Calculated properties

Calculations on CuCdF4 (I4/mcm, No. 140) with r2SCAN yield a me* (DOS) of 33 m₀, a Nc at 300 K of 4.8e+21 per cm³, a CB1–CB2 separation within the CBM spin channel of 0.00 eV, a valence-band hole effective mass of 37 m₀, a valence band DOS mass of 18 m₀ and a hole effective density of states (Nv) at 300 K of 1.9e+21 per cm³.
Calculations on NH4BePO4 (Pna21) with r2SCAN yield a me* (DOS) of 0.54 m₀, a Nc at 300 K of 1e+19 per cm³, an energy separation between the two lowest conduction bands of 1.45 eV, a valence-band hole effective mass of 3.9 m₀, a valence band DOS mass of 4.5 m₀ and a hole effective density of states (Nv) at 300 K of 2.4e+20 per cm³.
With r2SCAN, we obtain for Sr2Cu(BO3)2 (P21/c) a me* (DOS) of 7.8 m₀, a Nc at 300 K of 5.5e+20 per cm³, a CB1–CB2 separation within the CBM spin channel of 0.00 eV, an exchange splitting between the conduction band minima of the two spin channels of 2.50 eV, a valence-band hole effective mass of 3.2 m₀ and a valence band DOS mass of 1.9 m₀.
Calculations on BiGa2Al(BO3)4 (C2) with r2SCAN yield a me* (DOS) of 1.7 m₀, a Nc at 300 K of 5.6e+19 per cm³, an energy separation between the two lowest conduction bands of 0.62 eV, a valence-band hole effective mass of 2.0 m₀, a valence band DOS mass of 3.3 m₀ and a hole effective density of states (Nv) at 300 K of 1.5e+20 per cm³.
Calculations on MnInAlSe4 (I-4, No. 82) with r²SCAN+rVV10 yield a me* (DOS) of 0.32 m₀, a Nc at 300 K of 4.5e+18 per cm³, a CB1–CB2 separation within the CBM spin channel of 0.59 eV, a valence-band hole effective mass of 2.7 m₀, a valence band DOS mass of 3.3 m₀ and a hole effective density of states (Nv) at 300 K of 1.5e+20 per cm³.
With r²SCAN+rVV10, we obtain for Tl2Ge2Se5 (C2/c, No. 15) a me* (DOS) of 2.6 m₀, a Nc at 300 K of 1e+20 per cm³, an energy separation between the two lowest conduction bands of 0.05 eV, a valence-band hole effective mass of 1.3 m₀, a valence band DOS mass of 1.9 m₀ and a hole effective density of states (Nv) at 300 K of 6.6e+19 per cm³.
Calculations on NiGeF6 (P-31c, No. 163) with r²SCAN+U yield a me* (DOS) of 13 m₀, a Nc at 300 K of 1.1e+21 per cm³, a CB1–CB2 separation within the CBM spin channel of 0.11 eV, a valence band DOS mass of 46 m₀, a hole effective density of states (Nv) at 300 K of 7.8e+21 per cm³ and an energy separation to the next valence band of the same spin of 0.00 eV.
With r²SCAN+rVV10, we obtain for Ba2Ca2Sb2Se (I4/mmm, No. 139) a me* (DOS) of 0.36 m₀, a Nc at 300 K of 5.4e+18 per cm³, an energy separation between the two lowest conduction bands of 0.69 eV, a valence-band hole effective mass of 0.57 m₀, a valence band DOS mass of 1.5 m₀ and a hole effective density of states (Nv) at 300 K of 4.7e+19 per cm³.
With r2SCAN, we obtain for Ba3YIrO6 (R-3c, No. 167) a me* (DOS) of 3.8 m₀, a Nc at 300 K of 1.9e+20 per cm³, an energy separation between the two lowest conduction bands of 0.18 eV, a valence-band hole effective mass of 6.3 m₀, a valence band DOS mass of 16 m₀ and a hole effective density of states (Nv) at 300 K of 1.6e+21 per cm³.
With r2SCAN, we obtain for GdHoCu2O2S2 (P4mm, No. 99) a me* (DOS) of 0.37 m₀, a Nc at 300 K of 5.6e+18 per cm³, a CB1–CB2 separation within the CBM spin channel of 0.49 eV, a valence-band hole effective mass of 1.2 m₀, a valence band DOS mass of 2.7 m₀ and a hole effective density of states (Nv) at 300 K of 1.1e+20 per cm³.
With r2SCAN, we obtain for CuInF6 (R-3, No. 148) a me* (DOS) of 20 m₀, a Nc at 300 K of 2.3e+21 per cm³, a CB1–CB2 separation within the CBM spin channel of 0.03 eV, a valence-band hole effective mass of 27 m₀, a valence band DOS mass of 28 m₀ and a hole effective density of states (Nv) at 300 K of 3.8e+21 per cm³.
Calculations on K2Tl3GaBr6 (C2/m, No. 12) with r²SCAN+rVV10 yield a me* (DOS) of 0.75 m₀, a Nc at 300 K of 1.6e+19 per cm³, an energy separation between the two lowest conduction bands of 0.47 eV, a valence-band hole effective mass of 0.68 m₀, a valence band DOS mass of 1.7 m₀ and a hole effective density of states (Nv) at 300 K of 5.5e+19 per cm³.